4H-SiC (P63mc), Ni on Si's site, 4H polytype, charge -1, spin 3/2, on the hexagonal site of Si, about C3v symmetry, nucleus: C with 4 Si at 1.87 to 1.90 Å, 4.76 Å from the atom with the most spin, mean of 6 alike | PBEsol on HSE06 geometries | isotropic ¹³C hyperfine coupling a: 3.55 MHz | axial ¹³C hyperfine coupling b (A∥ = a + 2b): 1.05 MHz | net spin on the atom (in its Voronoi cell): 0.026 electrons